Computed values

| crystal | symmetry | system | theory | remark | result |
|---|---|---|---|---|---|
| rhombohedral Hf2V3Fe | R-3m | - | DFT-r2SCAN | - | density of electronic states g(E) within roughly 0.4 eV on either side of the Fermi level 1.008 states/eV per atom |
| cubic Tl2ReCl6(111) surface | Fm-3m | 11.2-Å-thick slab | DFT-PBEsol | not the ground state | EA 4.9 eV |